Sr2YRhO6 (P2_1/c) by r2SCAN => local magnetic moment on Rh 0.94 μ_B
Ca3Rh4Sn4 (I-43m) by r2SCAN => reflection dip wavelength λ_dip 400 nm, reflectivity at the dip 37 %
MgAlSi (Pnma) by r2SCAN => V/N 17.5 Å³/atom
NiP2S6 (C2) by r2SCAN+rVV10 => electric field gradient V_zz at Ni 2.91 ×10²¹ V/m², asymmetry parameter η of the Ni EFG tensor 0.08, magnitude of e²qQ/h at the Ni site 11.4 MHz, highest pure quadrupole resonance frequency of nickel 5.71 MHz, electric field gradient V_zz at P -1.28 ×10²¹ V/m², asymmetry parameter η of the P EFG tensor 0.18
Sc2Hf3Al (Cmmm) by r2SCAN => ρλ product along the least favorable axis 20.2 ×10⁻¹⁶ Ω m²
LiSbF4 (P213) by r2SCAN + spin-orbit coupling => magnitude of the valence-band spin splitting 18 meV, spin splitting Δ_CB 23 meV
Cs3Sn2I4Cl3 (Imm2) by r2SCAN+rVV10 => band center ε_5p − E_VBM of occupied I states -2.72 eV, n(Cl 3p) per atom summed over filled states 5.6, band center ε_3p − E_VBM of occupied Cl states -3.76 eV
Sc2Mg2Pt3 (R-3m) by r2SCAN => d_NN(Mg–Pt) 2.67 Å, d_NN(Sc–Pt) 2.71 Å
C14H12Br2HgN2O4 (C2/c) by r2SCAN+rVV10 => conduction-band effective mass 2.30 m₀
Mg3TiIr4 (P4/mmm) by r2SCAN => bulk elastic modulus 182 GPa
Zr5ZnSb3 (P63/mcm) by r2SCAN (remark: metallic, and in good metals electrons carry most of the heat) => electronic thermal conductivity from the Wiedemann–Franz law at room temperature 15 W/mK, Pugh's ratio B/G 1.62, longitudinal wave speed c_L 5.34 km/s, shear wave velocity 3.10 km/s, mean sound velocity v_m 3.44 km/s, Debye temperature (Θ_D) 372 K, κ_ph,min 0.84 W/mK
VMoMn4 (C2) by r2SCAN => second-order elastic constant C46 -1.3 GPa
Y5Ru4Sn (P4/mmm) by r2SCAN => reflectance at a wavelength of 450 nm 42 %, reflectance at a wavelength of 550 nm 45 %, reflectance at a wavelength of 633 nm 53 %, reflectance at a wavelength of 650 nm 54 %
α-CsPbBr3 by HSE06 => computed band gap 2.13 eV
MgCoSi (Pnma) by r2SCAN => n(Co 3d) per atom summed over filled states 8.1, centroid of the occupied Co 3d PDOS (E_F = 0) -1.77 eV, n(Si 3p) per atom summed over filled states 3.5, centroid of the occupied Si 3p PDOS (E_F = 0) -3.59 eV
GdYS2F2 (P4mm) by r2SCAN => effective mass of holes in the a–b plane 0.50 m₀, effective hole mass along the crystallographic c axis 7.0 m₀
Ti4AlSi7 (I-4m2) by r2SCAN => nearest-neighbour Si–Si distance 2.40 Å, d_NN(Al–Si) 2.52 Å, d_NN(Ti–Si) 2.57 Å
NbRuAs (P-62m) by r2SCAN => imaginary part of the interband dielectric function at 0.5 eV 71, imaginary part of the interband dielectric function at 0.75 eV 52, imaginary part of the interband dielectric function at 1 eV 39, imaginary part of the interband dielectric function at 1.25 eV 34, imaginary part of the interband dielectric function at 1.5 eV 33, imaginary part of the interband dielectric function at 2 eV 30
CoNi2Pt3 (Cmmm) by r2SCAN => plasma frequency 6.13 eV, rms Fermi velocity ⟨v_F²⟩^(1/2) 4.50 ×10⁵ m/s, ρ·λ 7.79 ×10⁻¹⁶ Ω m², minimum plasma energy ħω_p 5.58 eV, largest principal plasma frequency 6.40 eV, best-axis ρλ 6.93 ×10⁻¹⁶ Ω m²
AgNi2TeO6 (P1) by r2SCAN+U => conduction-band density-of-states effective mass 2.6 m₀, effective density of states in the conduction band at room temperature 1.1e+20 cm⁻³, energy distance to the next-lowest conduction band with the same spin orientation 2.39 eV, E_CBM(opposite spin) − E_CBM 1.46 eV, hole eff. mass 1.9 m₀, density of states effective mass of holes 1.6 m₀
NbAgGa2 (P4/mmm) by r2SCAN => absorptive part ε_2 of the interband dielectric function averaged from 800 to 2500 nm 15
La2Bi7O14 (P1) by r2SCAN+rVV10 => n(Bi 6p) per atom summed over filled states 1.5, band center ε_6p − E_VBM of occupied Bi states -3.46 eV, n(O 2p) per atom summed over filled states 4.9, band center ε_2p − E_VBM of occupied O states -2.37 eV
CaMg2Au4 (I4/mmm) by r2SCAN => width of the hyperbolic region 0.00 eV, absorptive part ε_2 of the interband dielectric function averaged from 800 to 2500 nm 29
V4WRh5 (Pmmm) by r2SCAN => second-order elastic constant C44 131 GPa, second-order elastic constant C55 40.7 GPa, second-order elastic constant C66 140 GPa